r²SCAN predicts that the (001) surface of orthorhombic FeRh2Al8 in No. 71 (10.7 Å film) (remark: not the ground state) has a ⟨dNN⟩ of 2.486 Å, a vertical distance between the film's topmost and bottommost nuclei of 9.352 Å and a closest atom–atom distance of 2.402 Å.
r²SCAN gives the (100) surface of tetragonal Y5PtSe4 in No. 139 (4.0 Å film) a ⟨dNN⟩ of 2.749 Å, a vertical distance between the film's topmost and bottommost nuclei of 2.539 Å and a closest atom–atom distance of 2.645 Å.
r²SCAN predicts that the (001) surface of triclinic TiNb2Mo6 in No. 2 (15.1 Å film) has a ⟨dNN⟩ of 2.658 Å, a vertical distance between the film's topmost and bottommost nuclei of 14.05 Å and a closest atom–atom distance of 2.592 Å.
r²SCAN gives the (110) surface of orthorhombic hafnium digermanide in No. 63 (3.7 Å film) a ⟨dNN⟩ of 2.591 Å, a vertical distance between the film's topmost and bottommost nuclei of 1.919 Å and a closest atom–atom distance of 2.582 Å.